crystal & symmetry & system & functional & remark & result \\
\hline
CoMn & Pm-3m, No. 221 & - & r²SCAN & without LO-TO splitting & highest optical phonon frequency at Γ 279 cm⁻¹ \\
MgZn3Se3Te & Amm2, No. 38 & +3% biaxial strain parallel to (001) & GAM & - & E_strained − E_unstrained 8.252 meV/atom; half-trace of the in-plane stress tensor (compression negative) 1.643 GPa \\
ordered Cd0.125Mg0.875O & P3m1, No. 156 & - & HSE06 & - & calculated E_gap 4.1 eV \\
Ti6PtAu & Pm-3 & - & PET-MAD-S 1.6 (machine-learned potential) & - & formation enthalpy -0.5 eV/atom \\